CdAsS2Br (C2/m) by rMS-RPBEl (remark: doubtful: it relaxed to a cell whose proportions differ from the given one's by over 8%) → hole mass (harmonic mean over directions) 1.360 m_e
BaSi (Cmcm) by r²SCAN (remark: doubtful) → mean Fermi velocity 2.966 10⁵ m/s
CsRbMg2Sb2 (P4mm) by PET-OMAD-S (machine-learned potential) → volume 34.2 Å³ per atom
LaEuPo$_2$ (P4/mmm), +2.25% [001]/[100] shear strain by HSE06 → density of states within about 0.2 eV of the Fermi level 0.336 states/eV per atom, spin polarisation near the Fermi level 3.14 %, largest spin moment on one atom 6.996 μB, energy relative to the unstrained cell 0.771 meV/atom, shear stress 0.294 GPa
Y$_2$Cu$_3$Zn intermetallic (R-3m) by r²SCAN → resistivity times mean free path, ρλ (along c) 11.46 10⁻¹⁶ Ω m²
zirconium niobium carbide Zr$_3$NbC$_4$ (Cmmm) by r²SCAN → resistivity at 300 K 20.0 μΩ cm
L12 Cu3Ag (Pm-3m) by OFR2 → density of states within about 0.2 eV of the Fermi level 0.307 states/eV per atom
YBr3 (C2/m) by SOGGA11-X → calculated band gap 6.71 eV